DFT results

At the r2SCAN+rVV10 with HSE06 band edges level, P-4m2 Si3Ge(210) [diamond structure (310)] on C2/c CaAl4O7(100) shows a VBO (Si3Ge − CaAl4O7) of 3.46 eV and a CBO (Si3Ge − CaAl4O7) of -1.59 eV.
According to r2SCAN+rVV10 with HSE06 band edges, rhombohedral Al2O3(11-23) on a CdP2(100) substrate has a VBO (Al2O3 − CdP2) of -3.03 eV and a CBO (Al2O3 − CdP2) of 3.04 eV.
At the r2SCAN with HSE06 band edges level, LaSi on a Si(110) substrate, with Pd segregation (remark: this method failed its lab check) shows a φ_Bn of 0.52 eV and a φ_Bp of 0.60 eV.
At the r2SCAN+rVV10 level, LaRh(010) on a cubic LaAlO3(110) substrate shows a shortest interatomic distance across the interface of 2.38 Å and a potential step due to the interface dipole of -0.56 eV.
According to r2SCAN+rVV10 with HSE06 band edges, Sb(0001) deposited on Ba3Nb2O8(0001) (remark: this method failed a lab check: a barrier's change between two metals on one substrate) has a φ_Bn of 4.80 eV and a φ_Bp of 1.39 eV.
At the r2SCAN with hybrid band edges level, amorphous La0.7B0.3O1.29N0.14 on top of GaN (remark: a learned potential made the glass) shows a VBO (GaN − La0.7B0.3O1.29N0.14) of -0.086 eV.
According to r2SCAN+rVV10 with HSE06 band edges, FeGa3(111) on a KErTe2(0001) substrate (remark: 4f levels left out) has a VBO (FeGa3 − KErTe2) of 0.09 eV and a CBO (FeGa3 − KErTe2) of -0.63 eV.
According to r2SCAN with HSE06 band edges, a crystalline TaN gate on amorphous Al2O3, with 7 interfacial O atoms per nm² (remark: a learned potential made the glass; doubtful) has a φ_Bp of 2.537 eV.
According to r2SCAN+rVV10, Fe3Al(110) on an AlInP2(100) [zincblende (110)] substrate (remark: this method failed a lab check: work of separation) has a work of separation (WoS) of 2.43 J/m^2.
According to r2SCAN with HSE06 band edges, a crystalline Nb gate on amorphous ZrO2, with 7 interfacial O atoms per nm² (remark: a learned potential made the glass; doubtful) has a φ_Bp of 3.813 eV.
At the r2SCAN+rVV10 level, I4/mmm ZrH2(112) on F-43m CdS(110) shows a shortest interatomic distance across the interface of 2.39 Å and a potential step due to the interface dipole of -1.47 eV.
According to r2SCAN+rVV10, Hf(10-10) on a LuNbO4(010) substrate (remark: this method failed a lab check: work of separation) has a work of separation (WoS) of 1.99 J/m^2.